Simulation summary

Within HSE06, Ag₃RbTe₂ (space group P-3m1, #164) (-0.8% isotropic strain within the (0001) plane) is found to have a computed E_gap of 2.37 eV.
Within vdW-DF-cx, spinel magnesium orthogermanate is found to have a computed E_gap of 3.30 eV. Measurements on Mg2GeO4 (spinel, Fd-3m) find an optical gap of 5.1 eV (film, spectroscopic ellipsometry).
In₂LiIr (space group Fm-3m, #225) was studied in HSE06, where its computed E_gap equals 0.00 eV.
Within PBEsol+DMFT, PtV2S4Se2 (space group C2/m) (on the lattice of PtNb2S4Se2) is found to have a computed E_gap of 0.00 eV.
TaNbMoAu (space group F-43m) was studied in r2SCAN, where its computed E_gap equals 0.00 eV.
Within AM05, Ge3Si7 (space group R3m) (-0.75% biaxial strain in the (0001) plane) is found to have a computed E_gap of 0.35 eV. In experiments on Si0.7Ge0.3 (alloy, amorphous), the optical gap is 1.55 eV (film, hydrogenated (a-Si1-xGex:H), glow discharge).
Within HSE06, SiC2N4 (space group Pn-3m) (at 2 GPa) is found to have a computed E_gap of 5.57 eV.
PoSe2 (space group C2/m) was studied in HSE06+D3(BJ), where its computed E_gap equals 0.89 eV.